First-principles data

| Formula | Case | Method | Remark | Result |
|---|---|---|---|---|
| reaction Ru(CH3)Cp(CO)2* → Ru(CH2)Cp(CO)2* + H* on Ru(0001) | - | harmonic transition-state theory on optB88-vdW//rev-vdW-DF2 | the same calculation in rev-vdW-DF2 missed its lab check on barriers; it probably has a faster way to split | log10 of the forward rate constant in s⁻¹ (200 °C) 9.5; log10 of the forward rate constant in s⁻¹ (300 °C) 10.1; log10 of the forward rate constant in s⁻¹ (400 °C) 10.4; log10 of the backward rate constant in s⁻¹ (300 °C, per site at unit coverages) 5.0; log10 of the reaction probability per collision from the gas (300 °C) 0.0 |
| decomposition of surface-bound CHCCHCHCC to surface-bound CCCHCHCC and hydrogen adatom on Mo(110) | - | harmonic transition-state theory on RPBE//rev-vdW-DF2 | - | log10 of the forward rate constant in s⁻¹ (200 °C) 1.5; log10 of the forward rate constant in s⁻¹ (300 °C) 3.6; log10 of the forward rate constant in s⁻¹ (400 °C) 5.0; log10 of the backward rate constant in s⁻¹ (300 °C, per site at unit coverages) 3.4 |
| reaction RhCp(CO)2* → Rh(cyclo[CCHCHCHCH])(CO)2* + H* on Rh(111) precovered with 1.3 (Cp) per nm² | 1.57 nm² cell | harmonic transition-state theory on optB88-vdW//rev-vdW-DF2 | the same calculation in rev-vdW-DF2 missed its lab check on clean surfaces' barriers; it may split as it lands; the barrier may be too high, as the path starts above the reactants' lowest state; may be too fast, as any rise to the separated fragments isn't counted | log10 of the forward rate constant in s⁻¹ (200 °C) 5.6; log10 of the forward rate constant in s⁻¹ (300 °C) 6.8; log10 of the forward rate constant in s⁻¹ (400 °C) 7.7 |